Computed values

Calculations on oxygen-site nitrogen in monoclinic ZrO2 (charge +2, spin 1/2, on the O site with 3 Zr at a mean 2.09 Å, about C1 symmetry, nucleus: Zr with 7 O at 2.07 to 2.30 Å, 3.13 Å from the atom with the most spin) with DD-PBE0 on HSE06 geometries (remark: the isotropic part lacks core polarization) yield an axial ⁹¹Zr hyperfine coupling b (A∥ = a + 2b) of -1.91 MHz.